Simulation summary

harmonic transition-state theory on RPBE//rev-vdW-DF2 predicts that bond cleavage in adsorbed SiH2I2 yielding SiHI2* + H* on the Mo/Si termination of tetragonal MoSi2(110) (remark: it probably has a faster way to split) has a log₁₀ of the forward rate constant k_f (s⁻¹) at 200 °C of 7.0, a log₁₀ of the forward rate constant k_f (s⁻¹) at 300 °C of 8.1, a log₁₀ of the forward rate constant k_f (s⁻¹) at 400 °C of 8.8, a log10 of the reverse rate constant in s⁻¹ at 300 °C, per site at unit coverages of 7.7 and a log10 of the probability of reaction per surface impingement from the gas at 300 °C of 0.0.
harmonic transition-state theory on rev-vdW-DF2 gives the reaction HI* → H* + I* on Si-terminated TaSi2(10-12) precovered with 6.5 I per nm² (1.53 nm² cell) (remark: this method missed its lab check on clean surfaces' barriers; the surface itself rearranges; an adsorbed state may be short-lived; the barrier may be too high, as the path starts above the reactants' lowest state; the layer rearranges into a higher form than its reference, and a lower one may exist; the search may have missed a lower arrangement of the layer) a log₁₀ of the forward rate constant k_f (s⁻¹) at 200 °C of 1.5, a log₁₀ of the forward rate constant k_f (s⁻¹) at 300 °C of 3.4 and a log₁₀ of the forward rate constant k_f (s⁻¹) at 400 °C of 4.7.
harmonic transition-state theory on r2SCAN+rVV10//rev-vdW-DF2 gives *CH3CHOH → *CH3CHO + *H over Ni(111) (remark: the same calculation in rev-vdW-DF2 missed its lab check on barriers) a log₁₀ of the forward rate constant k_f (s⁻¹) at 200 °C of 6.7, a log₁₀ of the forward rate constant k_f (s⁻¹) at 300 °C of 7.8, a log₁₀ of the forward rate constant k_f (s⁻¹) at 400 °C of 8.7 and a log10 of the reverse rate constant in s⁻¹ at 300 °C, per site at unit coverages of 1.6.
harmonic transition-state theory on RPBE//rev-vdW-DF2 predicts that the reaction Ir(C2H4)2(Cp)* + O* → Ir(cyclo[CCHCHCHCH])(C2H4)2* + OH* on Ir(100) (remark: a lower minimum lies just before the saddle; DFT didn't follow the whole path) has a log10(k_f/s⁻¹) at 200 °C, per site at unit coverages of 9.8, a log10(k_f/s⁻¹) at 300 °C, per site at unit coverages of 10.2 and a log10(k_f/s⁻¹) at 400 °C, per site at unit coverages of 10.5.
harmonic transition-state theory on optB88-vdW//rev-vdW-DF2 predicts that HCOOH(ad) → COOH(ad) + H(ad) on Cp/Rh(111) (Cp precoverage 1.3 × 10¹⁴ cm⁻²) (cell cross-section 1.57 nm^2) (remark: the same calculation in rev-vdW-DF2 missed its lab check on clean surfaces' barriers) has a log₁₀ of the forward rate constant k_f (s⁻¹) at 200 °C of 9.1, a log₁₀ of the forward rate constant k_f (s⁻¹) at 300 °C of 9.7, a log₁₀ of the forward rate constant k_f (s⁻¹) at 400 °C of 10.1 and a log10 of the reverse rate constant in s⁻¹ at 300 °C, per site at unit coverages of 4.0.
harmonic transition-state theory on optB88-vdW//rev-vdW-DF2 predicts that the reaction HCOOH* → HCO* + OH* on Ru(10-15) precovered with 1.2 dmpd per nm² (1.69 nm² cell, dmpd: 2,4-dimethylpentadienyl) (remark: the same calculation in rev-vdW-DF2 missed its lab check on clean surfaces' barriers) has a log₁₀ of the forward rate constant k_f (s⁻¹) at 200 °C of 9.6, a log₁₀ of the forward rate constant k_f (s⁻¹) at 300 °C of 10.3, a log₁₀ of the forward rate constant k_f (s⁻¹) at 400 °C of 10.7 and a log10 of the reverse rate constant in s⁻¹ at 300 °C, per site at unit coverages of 1.2.
harmonic transition-state theory on optB88-vdW//rev-vdW-DF2 predicts that the reaction MoH2(EtCp)2* → MoH2(cyclo[C(CHCH3)CHCHCHCH])(EtCp)* + H* on Mo(110) precovered with 1.7 (EtCp) per nm² (1.75 nm² cell) (remark: the same calculation in rev-vdW-DF2 missed its lab check on clean surfaces' barriers; an adsorbate's ring lies on the surface, and has nearly left its metal; may be too fast, as any rise to the separated fragments isn't counted) has a log₁₀ of the forward rate constant k_f (s⁻¹) at 200 °C of 5.5, a log₁₀ of the forward rate constant k_f (s⁻¹) at 300 °C of 6.8 and a log₁₀ of the forward rate constant k_f (s⁻¹) at 400 °C of 7.7.
harmonic transition-state theory on r2SCAN+rVV10//rev-vdW-DF2 gives the surface reaction PH(ads) → H(ads) + P(ads) on Cu(111) (remark: the same calculation in rev-vdW-DF2 missed its lab check on barriers) a log₁₀ of the forward rate constant k_f (s⁻¹) at 200 °C of 8.6, a log₁₀ of the forward rate constant k_f (s⁻¹) at 300 °C of 9.4, a log₁₀ of the forward rate constant k_f (s⁻¹) at 400 °C of 9.9 and a log10 of the reverse rate constant in s⁻¹ at 300 °C, per site at unit coverages of 8.5.
harmonic transition-state theory on optB88-vdW//rev-vdW-DF2 gives the reaction AlH(CH3)2* + CuI* → AlH(CH3)2I* + Cu* on Al/Cu-terminated η2-CuAl(001) (axes b < c < a) (remark: the same calculation in rev-vdW-DF2 missed its lab check on barriers) a log10(k_f/s⁻¹) at 200 °C, per site at unit coverages of 3.1, a log10(k_f/s⁻¹) at 300 °C, per site at unit coverages of 4.9, a log10(k_f/s⁻¹) at 400 °C, per site at unit coverages of 6.2 and a log10 of the reverse rate constant in s⁻¹ at 300 °C, per site at unit coverages of 7.3.
harmonic transition-state theory on rev-vdW-DF2 predicts that the reaction Si2H6* → 2 SiH3* on Co/Si-terminated CoSi(100) precovered with 0.6 iPr-dad per nm² (1.56 nm² cell, iPr-dad: 1,4-diisopropyl-1,4-diazabutadiene) (remark: this method missed its lab check on clean surfaces' barriers; it may split as it lands) has a log₁₀ of the forward rate constant k_f (s⁻¹) at 200 °C of 4.0, a log₁₀ of the forward rate constant k_f (s⁻¹) at 300 °C of 5.5 and a log₁₀ of the forward rate constant k_f (s⁻¹) at 400 °C of 6.5.
harmonic transition-state theory on optB88-vdW//rev-vdW-DF2 predicts that AlH3Cl* dissociating to AlH3* + Cl* on Al/Cu-terminated θ-CuAl2(101) (remark: the same calculation in rev-vdW-DF2 missed its lab check on barriers) has a log₁₀ of the forward rate constant k_f (s⁻¹) at 200 °C of 11.2, a log₁₀ of the forward rate constant k_f (s⁻¹) at 300 °C of 11.4, a log₁₀ of the forward rate constant k_f (s⁻¹) at 400 °C of 11.6 and a log10 of the reverse rate constant in s⁻¹ at 300 °C, per site at unit coverages of 9.6.
harmonic transition-state theory on optB88-vdW//rev-vdW-DF2 predicts that PH3* → PH2* + H* on the Al-terminated Ni2Al3(10-11) surface (remark: the same calculation in rev-vdW-DF2 missed its lab check on barriers) has a log₁₀ of the forward rate constant k_f (s⁻¹) at 200 °C of 9.2, a log₁₀ of the forward rate constant k_f (s⁻¹) at 300 °C of 9.7, a log₁₀ of the forward rate constant k_f (s⁻¹) at 400 °C of 10.1, a log10 of the reverse rate constant in s⁻¹ at 300 °C, per site at unit coverages of -0.2 and a log10 of the probability of reaction per surface impingement from the gas at 300 °C of -0.1.
harmonic transition-state theory on r2SCAN+rVV10//rev-vdW-DF2 gives the reaction Co(tmeda)* → Co* + tmeda* on Co/Si-terminated CoSi2(110) (tmeda: tetramethylethylenediamine) (remark: the same calculation in rev-vdW-DF2 missed its lab check on barriers; the saddle is mainly another motion than the bond's breaking) a log₁₀ of the forward rate constant k_f (s⁻¹) at 200 °C of 7.5, a log₁₀ of the forward rate constant k_f (s⁻¹) at 300 °C of 8.4, a log₁₀ of the forward rate constant k_f (s⁻¹) at 400 °C of 9.1 and a log10 of the reverse rate constant in s⁻¹ at 300 °C, per site at unit coverages of 4.2.
harmonic transition-state theory on optB88-vdW//rev-vdW-DF2 predicts that *SiClF3 → *SiF3 + *Cl on the Si/Ti-terminated Ti5Si3(0001) facet (remark: the same calculation in rev-vdW-DF2 missed its lab check on barriers; the program warned about an electronic state) has a log₁₀ of the forward rate constant k_f (s⁻¹) at 200 °C of 8.7, a log₁₀ of the forward rate constant k_f (s⁻¹) at 300 °C of 9.5, a log₁₀ of the forward rate constant k_f (s⁻¹) at 400 °C of 10.1, a log10 of the reverse rate constant in s⁻¹ at 300 °C, per site at unit coverages of -6.6 and a log10 of the probability of reaction per surface impingement from the gas at 300 °C of 0.0.
harmonic transition-state theory on optB88-vdW//rev-vdW-DF2 gives the reaction Pt(MeCp)(CH3)3* + O* → Pt(cyclo[C(CH2)CHCHCHCH])(CH3)3* + OH* on Pt(111) (remark: the same calculation in rev-vdW-DF2 missed its lab check on barriers) a log10(k_f/s⁻¹) at 200 °C, per site at unit coverages of 5.4, a log10(k_f/s⁻¹) at 300 °C, per site at unit coverages of 6.7 and a log10(k_f/s⁻¹) at 400 °C, per site at unit coverages of 7.5.
harmonic transition-state theory on RPBE//rev-vdW-DF2 predicts that the reaction SiH2Cl2* → SiHCl2* + H* on Ru/Si-terminated CsCl-type RuSi(110) with 2.1 trimethylenemethane (tmm) per nm² preadsorbed (0.97 nm² cell, tmm: trimethylenemethane) (remark: the surface itself rearranges; the layer rearranges into a higher form than its reference, and a lower one may exist; an adsorbed state may be short-lived; it may split as it lands) has a log₁₀ of the forward rate constant k_f (s⁻¹) at 200 °C of 11.3, a log₁₀ of the forward rate constant k_f (s⁻¹) at 300 °C of 11.7 and a log₁₀ of the forward rate constant k_f (s⁻¹) at 400 °C of 11.9.
harmonic transition-state theory on r2SCAN+rVV10//rev-vdW-DF2 gives SiIOH* → SiOH* + I* on the Si-terminated Mo5Si3(110) surface (remark: the same calculation in rev-vdW-DF2 missed its lab check on barriers) a log₁₀ of the forward rate constant k_f (s⁻¹) at 200 °C of 9.2, a log₁₀ of the forward rate constant k_f (s⁻¹) at 300 °C of 9.8, a log₁₀ of the forward rate constant k_f (s⁻¹) at 400 °C of 10.2 and a log10 of the reverse rate constant in s⁻¹ at 300 °C, per site at unit coverages of 3.9.
harmonic transition-state theory on RPBE//rev-vdW-DF2 predicts that the reaction NH3* → NH2* + H* on Al/Ru-terminated RuAl(110) has a log₁₀ of the forward rate constant k_f (s⁻¹) at 200 °C of -0.2, a log₁₀ of the forward rate constant k_f (s⁻¹) at 300 °C of 1.9, a log₁₀ of the forward rate constant k_f (s⁻¹) at 400 °C of 3.4, a log10 of the reverse rate constant in s⁻¹ at 300 °C, per site at unit coverages of 1.5 and a log10 of the probability of reaction per surface impingement from the gas at 300 °C of -8.5.
harmonic transition-state theory on RPBE//rev-vdW-DF2 gives the reaction SiBrN(CH3)2* → SiN(CH3)2* + Br* on Si-terminated C49-TiSi2(021) (axes a < c < b) a log₁₀ of the forward rate constant k_f (s⁻¹) at 200 °C of 10.9, a log₁₀ of the forward rate constant k_f (s⁻¹) at 300 °C of 11.5, a log₁₀ of the forward rate constant k_f (s⁻¹) at 400 °C of 11.9 and a log10 of the reverse rate constant in s⁻¹ at 300 °C, per site at unit coverages of 4.4.
harmonic transition-state theory on rev-vdW-DF2 predicts that the reaction ZrCp2Cl2* → Zr(cyclo[CCHCHCHCH])CpCl2* + H* on Al-terminated D023-ZrAl3(110) (remark: this method missed its lab check on barriers) has a log₁₀ of the forward rate constant k_f (s⁻¹) at 200 °C of 5.4, a log₁₀ of the forward rate constant k_f (s⁻¹) at 300 °C of 6.6, a log₁₀ of the forward rate constant k_f (s⁻¹) at 400 °C of 7.5, a log10 of the reverse rate constant in s⁻¹ at 300 °C, per site at unit coverages of 3.4 and a log10 of the probability of reaction per surface impingement from the gas at 300 °C of -2.5.
harmonic transition-state theory on r2SCAN+rVV10//rev-vdW-DF2 predicts that the reaction SiH3Cl* → SiH2Cl* + H* on Si-terminated MnP-type RhSi(011) (axes b < a < c) precovered with 15.2 F per nm² (1.58 nm² cell) (remark: the same calculation in rev-vdW-DF2 missed its lab check on clean surfaces' barriers; the surface itself rearranges; the layer rearranges into a lower form than its reference; an adsorbed state may be short-lived; the layer has a lower arrangement that the search missed; counts from the reactant's rearranged layer; the top may be too high, as its layer is in a higher form than the reactant's; may include a further rebuilding of the surface; the layer is metastable; a lower path, on which other bonds change too, may exist; only an estimate, as no saddle converged; may be too fast, as any rise to the separated fragments isn't counted; a reactant or product has no intact minimum) has a log₁₀ of the forward rate constant k_f (s⁻¹) at 200 °C of -7.5, a log₁₀ of the forward rate constant k_f (s⁻¹) at 300 °C of -4.4 and a log₁₀ of the forward rate constant k_f (s⁻¹) at 400 °C of -2.3.
harmonic transition-state theory on optB88-vdW//rev-vdW-DF2 gives the reaction Si3H8* → SiH3SiH2* + SiH3* on Si-terminated IrSi(011) (axes b < a < c) precovered with 8.9 Cl per nm² (1.57 nm² cell) (remark: the same calculation in rev-vdW-DF2 missed its lab check on clean surfaces' barriers; only an estimate, as no saddle converged) a log₁₀ of the forward rate constant k_f (s⁻¹) at 200 °C of -15.1, a log₁₀ of the forward rate constant k_f (s⁻¹) at 300 °C of -10.1, a log₁₀ of the forward rate constant k_f (s⁻¹) at 400 °C of -6.5, a log10 of the reverse rate constant in s⁻¹ at 300 °C, per site at unit coverages of -20.3 and a log10 of the reactive uptake coefficient at 300 °C, excluding site blocking by the layer of -21.6.
harmonic transition-state theory on rev-vdW-DF2 predicts that the NH3(a) + Br(a) → NH2(a) + HBr(a) step on the Si termination of HfSi(210) (axis lengths b < c < a) (remark: this method missed its lab check on barriers; a lower path, on which other bonds change too, may exist) has a log10(k_f/s⁻¹) at 200 °C, per site at unit coverages of -8.7, a log10(k_f/s⁻¹) at 300 °C, per site at unit coverages of -5.0, a log10(k_f/s⁻¹) at 400 °C, per site at unit coverages of -2.4 and a log10 of the reverse rate constant in s⁻¹ at 300 °C, per site at unit coverages of 9.4.
harmonic transition-state theory on r2SCAN+rVV10//rev-vdW-DF2 predicts that the reaction AlCpCl* → AlCl* + (Cp)* on Al-terminated NiAl(100) (remark: the same calculation in rev-vdW-DF2 missed its lab check on barriers; an adsorbate's ring lies on the surface, and has nearly left its metal) has a log₁₀ of the forward rate constant k_f (s⁻¹) at 200 °C of 0.8, a log₁₀ of the forward rate constant k_f (s⁻¹) at 300 °C of 3.1 and a log₁₀ of the forward rate constant k_f (s⁻¹) at 400 °C of 4.7.
harmonic transition-state theory on r2SCAN+rVV10//rev-vdW-DF2 gives the reaction Hf(NH2)Cp2Cl* → HfCp2Cl* + NH2* on Hf/N-terminated HfN(100) (remark: the same calculation in rev-vdW-DF2 missed its lab check on barriers) a log₁₀ of the forward rate constant k_f (s⁻¹) at 200 °C of 4.9, a log₁₀ of the forward rate constant k_f (s⁻¹) at 300 °C of 6.2, a log₁₀ of the forward rate constant k_f (s⁻¹) at 400 °C of 7.2 and a log10 of the reverse rate constant in s⁻¹ at 300 °C, per site at unit coverages of 9.2.
harmonic transition-state theory on optB88-vdW//rev-vdW-DF2 predicts that the reaction SiH3N(CH3)2* → SiH2N(CH3)2* + H* on Si-terminated PtSi(011) (axes b < a < c) precovered with 3.8 PF3 per nm² (1.58 nm² cell) (remark: the same calculation in rev-vdW-DF2 missed its lab check on clean surfaces' barriers; the layer rearranges into a lower form than its reference; counts from the reactant's rearranged layer; may be too fast, as any rise to the separated fragments isn't counted) has a log₁₀ of the forward rate constant k_f (s⁻¹) at 200 °C of 2.6, a log₁₀ of the forward rate constant k_f (s⁻¹) at 300 °C of 4.3 and a log₁₀ of the forward rate constant k_f (s⁻¹) at 400 °C of 5.5.
harmonic transition-state theory on optB88-vdW//rev-vdW-DF2 predicts that the reaction TaCp(CO)3* → Ta(CO)3* + (Cp)* on N-terminated ε-TaN(10-11) (remark: the same calculation in rev-vdW-DF2 missed its lab check on barriers) has a log₁₀ of the forward rate constant k_f (s⁻¹) at 200 °C of 12.0, a log₁₀ of the forward rate constant k_f (s⁻¹) at 300 °C of 12.5, a log₁₀ of the forward rate constant k_f (s⁻¹) at 400 °C of 12.8 and a log10 of the reverse rate constant in s⁻¹ at 300 °C, per site at unit coverages of 9.5.
harmonic transition-state theory on rev-vdW-DF2 predicts that the elementary step WCl6* → WCl5* + Cl* on the Si termination of tetragonal WSi2(112) at 18.5 nm⁻² W precoverage (cell cross-section 1.24 nm^2) (remark: this method missed its lab check on clean surfaces' barriers; an adsorbed state may be short-lived; it may split as it lands; the layer is metastable; only an estimate, as no saddle converged) has a log₁₀ of the forward rate constant k_f (s⁻¹) at 200 °C of 12.0, a log₁₀ of the forward rate constant k_f (s⁻¹) at 300 °C of 12.1, a log₁₀ of the forward rate constant k_f (s⁻¹) at 400 °C of 12.1 and a log10 of the reverse rate constant in s⁻¹ at 300 °C, per site at unit coverages of -29.3.
harmonic transition-state theory on optB88-vdW//rev-vdW-DF2 gives MoI4(ads) → MoI3(ads) + I(ads) on Mo3Si(110) (Si termination, Cl precoverage 7.4 nm⁻²) (cell cross-section 1.35 nm^2) (remark: the same calculation in rev-vdW-DF2 missed its lab check on clean surfaces' barriers; the layer rearranges into a higher form than its reference, and a lower one may exist; may be too fast, as any rise to the separated fragments isn't counted) a log₁₀ of the forward rate constant k_f (s⁻¹) at 200 °C of 9.2, a log₁₀ of the forward rate constant k_f (s⁻¹) at 300 °C of 9.8 and a log₁₀ of the forward rate constant k_f (s⁻¹) at 400 °C of 10.2.
harmonic transition-state theory on rev-vdW-DF2 predicts that dissociation of adsorbed SiH2Cl2 into adsorbed SiHCl2 and adsorbed H on Ni-terminated δ-Ni2Si(100), axes ordered b < a < c, at a CH2CHCH2 precoverage of 2.9 nm⁻² (cell cross-section 1.05 nm^2) (remark: this method missed its lab check on clean surfaces' barriers; the layer rearranges into a higher form than its reference, and a lower one may exist) has a log₁₀ of the forward rate constant k_f (s⁻¹) at 200 °C of 12.9, a log₁₀ of the forward rate constant k_f (s⁻¹) at 300 °C of 12.9, a log₁₀ of the forward rate constant k_f (s⁻¹) at 400 °C of 12.9, a log10 of the reverse rate constant in s⁻¹ at 300 °C, per site at unit coverages of 12.1 and a log10 of the reactive uptake coefficient at 300 °C, excluding site blocking by the layer of 0.0.
harmonic transition-state theory on RPBE//rev-vdW-DF2 gives SiCl4* → SiCl3* + Cl* on the Si-terminated NbSi2(10-12) surface with 6.5 CH3/nm² preadsorbed (cell cross-section 1.53 nm^2) (remark: the surface itself rearranges; the barrier may be too high, as the path starts above the reactants' lowest state; may include a further rebuilding of the surface; the barrier may be too low, as DFT didn't follow the whole path; may be too fast, as any rise to the separated fragments isn't counted; the reactant is unbound in this method, so this means little) a log₁₀ of the forward rate constant k_f (s⁻¹) at 200 °C of -7.1, a log₁₀ of the forward rate constant k_f (s⁻¹) at 300 °C of -3.6 and a log₁₀ of the forward rate constant k_f (s⁻¹) at 400 °C of -1.0.
harmonic transition-state theory on r2SCAN+rVV10//rev-vdW-DF2 predicts that the reaction Ni(CH2CHCH2)2* → Ni(CH2CHCH2)(CH2CHCH)* + H* on Ni/Si-terminated NiSi(111) precovered with 5.2 CH3 per nm² (1.16 nm² cell) (remark: the same calculation in rev-vdW-DF2 missed its lab check on clean surfaces' barriers; the surface itself rearranges; the layer rearranges into a higher form than its reference, and a lower one may exist; may be too fast, as any rise to the separated fragments isn't counted) has a log₁₀ of the forward rate constant k_f (s⁻¹) at 200 °C of -2.6, a log₁₀ of the forward rate constant k_f (s⁻¹) at 300 °C of -0.5, a log₁₀ of the forward rate constant k_f (s⁻¹) at 400 °C of 1.0 and a log10 of the reactive uptake coefficient at 300 °C, excluding site blocking by the layer of -12.6.